Calculated properties

Al3B5N5As3 [P3m1] by HSE06 => density of electronic states g(E) within roughly 0.4 eV on either side of the Fermi level 0.064 states/eV per atom
C₂Cr₃HfN₂ [#166] by r²SCAN (remark: not the ground state; doubtful) => compression modulus 239 GPa
Co₃W [#187] by HSE12s => total magnetic moment per atom 1.58 μ_B/atom
GeSc₆Se₄Sn [#12] by SevenNet-l3i5 (machine-learned potential) => compression modulus 78 GPa